Computed values

gas-phase dissociative ionization e⁻ + Si(NMe2)(OEt) → Si(OEt) + NMe2⁺ + 2 e⁻; B2GP-PLYP-D3(BJ)//ωB97X-D3(BJ) (remark: not checked against measurements; a ground state's spin is unsure; the ion is taken intact, though it has a lower isomer); 0 K thermochemical threshold energy: 12.76 eV
amorphous InGaZnO4 surface with an OH density of 6.9 nm⁻², reaction O-SiH2(NEt2)* + H2O → O-SiH2(OH)* + HNEt2 (co-reactant's ligand exchange; following O-H* + SiH2(NEt2)2 → O-SiH2(NEt2)* + HNEt2; the grafted Si is bonded to one O of the surface), 1.16 nm² cell; RPBE//r2SCAN+rVV10 (remark: not checked against measurements; one patch of a glass that a learned potential made); reactant adsorption energy (negative if bound): -0.32 eV; energy change on going from the separated reactants to the separated products: -0.95 eV; reaction energy at the most stable site found, from separated reactants to separated products: -0.85 eV; reaction energy from separated reactants to adsorbed products, before desorption: -0.69 eV; energy required to desorb the gaseous product: -0.26 eV
amorphous HfO2 with 6.7 OH per nm², reaction C6H11* + H2 → C6H12 + H* at a full inhibitor layer of 3-hexyne (bound by hexyne + H* → C6H11*; 2.5 per nm²), 1.19 nm² cell; r2SCAN+rVV10 (remark: this method missed its lab check on layers' densities and losses; a higher saddle may lie on the way; one patch of a glass that a learned potential made); activation energy Ea referenced to the adsorbed state: 2.95 eV; ETS relative to the separated reactants: 2.83 eV
c-silicon, In(Si) center, charge -1, no free-carrier scattering, 1e20 defects/cm³; PBEsol (partly with r2SCAN force constants) + T-matrix and Boltzmann transport (remark: the same calculation in r2SCAN missed its lab check on dopants that give free carriers); κph at 300 K for a 20 nm phonon-boundary scattering length: 11.7 W/mK; κph at 300 K for a 100 nm phonon-boundary scattering length: 21.9 W/mK; κph at 300 K for a 1000 nm phonon-boundary scattering length: 33.4 W/mK
gas-phase reaction MoCl4(NCMe)2 + SiH4 → MoHCl3(NCMe)2 + SiH3Cl, NCMe: acetonitrile; ωB97M(2)//PBE0-D3(BJ) (remark: not checked against measurements); ΔH(298 K) of reaction: 28.5 kJ mol⁻¹
H-terminated Si0.5Ge0.5(100)-(2×1) (one H per dimer atom), band of the Ge-H stretch of GeH bonded to three Si (one mode per cell) at the reacting site before the step Si-H* + MoO2Cl2 → Si-MoO2Cl* + HCl, 1.2 nm² cell; DFT-PBEsol (remark: one random arrangement of the alloy); harmonic normal-mode frequency: 2010 1/cm
amorphous MoO3 with 4.1 OH/nm² (model of the native oxide on Mo), reaction OH* + BuSH → SBu* + H2O (BuSH = butanethiol), 1.46 nm² cell; HSE06-D3(BJ)//r2SCAN+rVV10 (remark: r2SCAN+rVV10 missed its lab check on barriers; one patch of a glass that a learned potential made); activation energy Ea referenced to the adsorbed state: 0.79 eV; ETS relative to the separated reactants: -0.04 eV
amorphous SiO2 surface with an OH density of 4.1 nm⁻², reaction O-H* + Hf(NMe2)4 → O-Hf(NMe2)3* + HNMe2 (Hf(NMe2)4 = tetrakis(dimethylamido)hafnium) at a full inhibitor layer of trimethoxy(propyl)silane (bound by Si(nPr)(OMe)3 + H* → SiC5H13O2* + CH4O; 2.8 per nm²), less one molecule per cell,, 1.45 nm² cell, gas at 10 Pa; transition-state theory on HSE06-D3(BJ)//r2SCAN+rVV10 (remark: not checked against measurements; one patch of a glass that a learned potential made; the slab has a lower form; with estimated vibrations); Arrhenius activation energy of the surface reaction starting from the adsorbed state at 250 °C: 0.07 eV; log10 of the rate constant from the adsorbed state in s⁻¹ at 250 °C: 10.3; log10(k_rev/s⁻¹) at 250 °C: 3.4; kB T² d ln k_des/dT for the gaseous product at 250 °C: 0.56 eV; common logarithm of k_des in s⁻¹ for the volatile product at 250 °C: 10.4; log10 γ (γ = reaction probability per collision) at 250 °C: -1.5